DFT results

| crystal | symmetry | system | functional | remark | result |
|---|---|---|---|---|---|
| N-doped amorphous In-Zn-O (one N_O, In:Zn = 1:2) | - | at an O site originally bonded to Zn at 1.92 Å, Zn at 1.99 Å, Zn at 2.06 Å, In at 2.28 Å, Fermi level at the conduction band minimum, against ½N2 and ½O2 | DD-PBE0 | a learned potential made the glass; not checked against measurements, and a related check on crystals missed; a single hole may be bound too weakly; one site in one model | charged-state formation energy (q = 0) 4.34 eV |
| atomic N adsorbed on Si-terminated C54-TiSi2(111) | - | - | r²SCAN+rVV10//rev-vdW-DF2 | the same calculation in rev-vdW-DF2 missed its lab check | E_form using NH3 gas and H2 gas as references -0.26 eV |
| chlorine-on-oxygen substitutional defect in amorphous indium-gallium-zinc oxide (In:Ga:Zn molar ratio of 5:1:6) | - | at an O site originally bonded to Zn at 1.91 Å, Zn at 1.93 Å, Zn at 1.94 Å, Zn at 1.98 Å, Fermi level at the conduction band minimum, against ½Cl2 and ½O2 | r2SCAN | a learned potential made the glass; not checked against measurements; one site in one model; in a larger cell the conduction band may take its electrons | charged-state formation energy (q = -1) 2.99 eV |
| interstitial F in amorphous In-Zn oxide (In:Zn = 1:3) | - | at a site where it rests at charge -1 as a fluoride ion, with F bonded to Zn at 2.03 Å, Zn at 2.07 Å, Fermi level at the conduction band minimum, against ½F2 | HSE06 | a learned potential made the glass; not checked against measurements; one site in one model | charged-state formation energy (q = -1) -2.70 eV |
| amorphous indium gallium zinc oxide (In:Ga:Zn = 3:1:1 in atomic ratio) with interstitial oxygen | - | at a site where it rests at charge 0 as a peroxide ion, with O bonded to In at 2.23 Å, In at 2.26 Å, and O bonded to In at 2.08 Å, Ga at 2.14 Å, Fermi level at the conduction band minimum, against ½O2 | HSE06 | a learned potential made the glass; not checked against measurements, and a related check on crystals missed; a single hole may be bound too weakly; one site in one model | charged-state formation energy (q = -1) 0.84 eV |
| elemental ruthenium | P63/mmc, no. 194 | interstitial ruthenium (Ru_i), Ru-Ru dumbbell on Ru's site, lowest such form found | r2SCAN | not checked against measurements | defect formation energy 8.15 eV |
| low-density amorphous InGaZnO4 (5.53 g/cm³) with one O atom replaced by Cl | - | at an O site originally bonded to Ga at 1.81 Å, Ga at 1.90 Å, In at 2.14 Å, Fermi level at the conduction band minimum, against ½Cl2 and ½O2 | HISS | a learned potential made the glass; not checked against measurements; one site in one model; the ion has left its site, so it's more like an interstitial near a neutral vacancy | charged-state formation energy (q = -1) 2.24 eV |
| WHCp2 adsorbed on W(110) | - | - | optB88-vdW//rev-vdW-DF2 | the same calculation in rev-vdW-DF2 missed its lab check | reaction energy of formation from solid tungsten, gaseous CH4 and gaseous H2 7.92 eV |
| oxygen interstitial defect in a-In-Ga-O, In/Ga = 3/1 | - | mean over sites, Fermi level at the conduction band minimum, against ½O2 | r2SCAN | a learned potential made the glass; not checked against measurements, and a related check on crystals missed | charged-state formation energy (q = 0) 0.83 eV; charged-state formation energy (q = -2) -0.17 eV |
| SiH2SiH2 on Si-terminated hexagonal MoSi2(10-11) | - | - | RPBE//rev-vdW-DF2 | the same calculation in rev-vdW-DF2 missed its lab check; some starts fell apart, so it may be short-lived | E_form using SiH4 gas and H2 gas as references -0.36 eV |
| tantalum(IV) carbide | Fm-3m, no. 225 | neutral carbon-site vacancy (VC) | r2SCAN | not checked against measurements | defect formation energy with the carbon chemical potential set to diamond 0.63 eV |
| N on O's site in amorphous In-Ga-Zn oxide (In:Ga:Zn = 5:1:3) | - | at an O site originally bonded to Zn at 2.06 Å, In at 2.09 Å, In at 2.12 Å, In at 2.46 Å, Fermi level at the conduction band minimum, against ½N2 and ½O2 | r2SCAN | a learned potential made the glass; not checked against measurements, and a related check on crystals missed; one site in one model | charged-state formation energy (q = +1) 5.22 eV; charged-state formation energy (q = -1) 4.43 eV |
| SiH3SiH2 adsorbed on the (111) face of iridium with an existing adlayer of 1.9 acac/nm² | - | 1.61 nm² cell, acac: acetylacetonate | r²SCAN+rVV10//rev-vdW-DF2 | the same calculation in rev-vdW-DF2 missed its lab check on clean surfaces; an adsorbed state may be short-lived; only a state on top of the layer, and a chemisorbed one may have been missed | E_form using SiH4 gas and H2 gas as references 1.38 eV |
| CHCC adsorbed on Si-terminated PtSi(011) (axes b < a < c) | - | - | rev-vdW-DF2 | this method missed its lab check | E_form using CH4 gas and H2 gas as references 5.53 eV |
| Se vacancy near the interface of amorphous HfO2 on monolayer WSe2 | - | 1.6 Å into the monolayer WSe2 from interface 2, at a site bonded to 3 W, Fermi level at the VBM of monolayer WSe2, against trigonal Se | HISS | one site in one model; not checked against measurements | ΔHf (q = 0) 3.11 eV; ΔHf (q = -1) 4.26 eV; ΔHf (q = -2) 6.05 eV |
| CHNH adsorbed on Al-terminated Al3Ti(110) | - | - | RPBE//rev-vdW-DF2 | the same calculation in rev-vdW-DF2 missed its lab check | formation energy referenced to gas-phase CH4, NH3 and H2 2.07 eV |
| SiHN(C(CH3)(NCH(CH3)2))(CH(CH3)2) adsorbed on Cu(111) | - | - | optB88-vdW//rev-vdW-DF2 | the same calculation in rev-vdW-DF2 missed its lab check | formation energy w.r.t. CH4(g) + NH3(g) + SiH4(g) + H2(g) 5.48 eV |
| CCC on the Si-terminated (110) surface of Mo5Si3 | - | - | RPBE//rev-vdW-DF2 | the same calculation in rev-vdW-DF2 missed its lab check | E_form using CH4 gas and H2 gas as references 5.81 eV |
| CH3CCH2 on the Si-terminated (111) surface of NiSi2 | - | - | RPBE//rev-vdW-DF2 | the same calculation in rev-vdW-DF2 missed its lab check | E_form using CH4 gas and H2 gas as references 3.20 eV |
| amorphous indium gallium zinc oxide (In:Ga:Zn = 1:3:6 in atomic ratio) with interstitial fluorine | - | at a site where it rests at charge -1 as a fluoride ion, with F bonded to Zn at 2.00 Å, Zn at 2.14 Å, Zn at 2.30 Å, Fermi level at the conduction band minimum, against ½F2 | HSE06 | a learned potential made the glass; not checked against measurements; one site in one model | charged-state formation energy (q = -1) -3.49 eV |
| Al(N(CH3)2) adsorbed on Al/Ir-terminated IrAl(110) | - | - | rev-vdW-DF2 | this method missed its lab check | formation energy referenced to solid Al and gas-phase CH4, NH3 and H2 -0.36 eV |
| Ru(CO)3 adsorbed on Ru/Si-terminated CsCl-type RuSi(110) | - | - | RPBE//rev-vdW-DF2 | the same calculation in rev-vdW-DF2 missed its lab check | formation energy referenced to solid Ru and gas-phase CH4, H2O and H2 5.28 eV |
| Cl interstitial in amorphous In2O3 | - | mean over sites, Fermi level at the conduction band minimum, against ½Cl2 | HSE06 | a learned potential made the glass; not checked against measurements | charged-state formation energy (q = -1) -0.18 eV |
| TaF on the Al-terminated (110) surface of Al3Ta | - | - | rev-vdW-DF2 | this method missed its lab check | reaction energy of formation from solid tantalum, gaseous HF and gaseous H2 -0.13 eV |